Calculated properties

Formula; Symmetry; System; Theory; Remark; Result; experiment
trigonal Nb2Li2Se3O; No. 156; -; MS-PBEl; -; average volume per atom 16.0 Å3/atom; -
InGa3P3Sb; R3m; +1% biaxial strain in the (0001) plane; GFN1-xTB (tight binding); without LO-TO splitting; highest optical phonon frequency at Γ 351 1/cm; -
tetragonal Ga3PdSr; No. 107; on the lattice of SrPdAl3; r2SCAN; -; ρ_0λ along c 16.24 10⁻¹⁶ Ω m²; -
orthorhombic Tl2BaS4; No. 66; -; HSE06; -; "theoretical minimum direct energy gap 2.485 eV; hole effective mass (harmonic mean over directions) 0.782 m_e"; -
Zr2N; I41/amd; +4.5% biaxial strain in the (001) plane; LDA; -; average volume per atom 16.5 Å3/atom; -
Cd2OSe; P3m1; at 1 GPa; HSE06; -; average volume per atom 21.7 Å3/atom; -
cubic WHfK2O6; No. 225; -; PET-MAD-S 1.6 (machine-learned potential); -; average volume per atom 12.9 Å3/atom; -
NiAs-type MgTe; P63/mmc; -; r2SCAN; -; theoretical minimum direct energy gap 2.714 eV; MgTe (zincblende, F-43m): band gap 3.4 eV (direct, low temperature)
cubic PtRu; No. 221; -; PBEsol; -; "density of states within about 0.2 eV of the Fermi energy 1.421 states/eV per atom; average v_F 3.997 10⁵ m/s"; -
hexagonal AlAgY; No. 187; -; PBEsol; -; average volume per atom 20.9 Å3/atom; -
NaBeAs; P-6m2; -; MN12-SX; -; theoretical electronic band gap 1.34 eV; -
W4Mo3; R3m; -; LDA; -; density of states within about 0.2 eV of the Fermi energy 0.518 states/eV per atom; -